TiMnRu2 [P4/mmm, tetragonal] by MACE-MPA-0 (machine-learned potential) -> lowest Γ-point phonon frequency excluding acoustic modes (imaginary reported as negative) 146.0 cm^-1
YP5 [P21/m, monoclinic], +0.8% uniaxial strain parallel to [010] by HSE06 -> lowest Γ-point phonon frequency excluding acoustic modes (imaginary reported as negative) 106.0 cm^-1
CV2 [P-3m1, trigonal], -1.2% uniaxial strain parallel to [11-20] by HISS -> lowest Γ-point phonon frequency excluding acoustic modes (imaginary reported as negative) 209.0 cm^-1
Cr8Al3C [P422, tetragonal] by PET-OMat-S (machine-learned potential) -> lowest Γ-point phonon frequency excluding acoustic modes (imaginary reported as negative) 60.00 cm^-1
Cd3Sn2SeTe4 [I4mm, tetragonal], in the Pb3Sn2SeTe4 lattice by PBEsol (remark: doubtful: a control may not isolate what it is meant to, or may not be quite as described) -> lowest Γ-point phonon frequency excluding acoustic modes (imaginary reported as negative) -71.14 cm^-1
BaMg6Al2 [P4/mmm, tetragonal] by PET-OMat-S (machine-learned potential) -> lowest Γ-point phonon frequency excluding acoustic modes (imaginary reported as negative) 95.53 cm^-1
In2Al2P3Sb [R3m, rhombohedral] by HISS -> lowest Γ-point phonon frequency excluding acoustic modes (imaginary reported as negative) 48.72 cm^-1
Cd4ZnSTe4 [R3m] by r²SCAN -> lowest Γ-point phonon frequency excluding acoustic modes (imaginary reported as negative) 21.94 cm^-1
NaGeCl3 [R3c, rhombohedral], +2.25% biaxial strain in (0001), no Poisson relaxation by PBEsol -> lowest Γ-point phonon frequency excluding acoustic modes (imaginary reported as negative) 44.54 cm^-1, direction-averaged optical dielectric constant 3.160, long-wavelength refractive index n∞ averaged over polarisation directions 1.778, birefringence Δn (ne − no) -0.022
Mg2SnPbS2Se2 [Cm, monoclinic], uniaxial [001] strain of +2%, laterally clamped by r²SCAN -> lowest Γ-point phonon frequency excluding acoustic modes (imaginary reported as negative) 33.11 cm^-1, direction-averaged optical dielectric constant 8.804, long-wavelength refractive index n∞ averaged over polarisation directions 2.967
GaAl3As2PSb [Pm] by PET-OMAD-S (machine-learned potential) -> lowest Γ-point phonon frequency excluding acoustic modes (imaginary reported as negative) 49.43 cm^-1
ScPd2Al3 [P6/mmm, hexagonal] by PBEsol -> lowest Γ-point phonon frequency excluding acoustic modes (imaginary reported as negative) -42.05 cm^-1
Sc4P3Se [I4/mmm] by SevenNet-0 (machine-learned potential) -> lowest Γ-point phonon frequency excluding acoustic modes (imaginary reported as negative) 108.6 cm^-1
MgCdZn2S4 [Amm2, orthorhombic] by PET-OMAD-S (machine-learned potential) -> lowest Γ-point phonon frequency excluding acoustic modes (imaginary reported as negative) 29.37 cm^-1, lattice thermal conductivity at 300 K, averaged over x, y and z 6.161 W/m-K, κl,avg (300 K, no isotope scattering) 6.318 W/m-K
Ca2MgBiAs [Cmc21] by PBEsol -> lowest Γ-point phonon frequency excluding acoustic modes (imaginary reported as negative) 49.20 cm^-1
ZnInAlO4 [Imma, orthorhombic] by r²SCAN -> lowest Γ-point phonon frequency excluding acoustic modes (imaginary reported as negative) 102.9 cm^-1, lattice thermal conductivity at 300 K, averaged over x, y and z 13.38 W/m-K, κl,avg (300 K, no isotope scattering) 13.51 W/m-K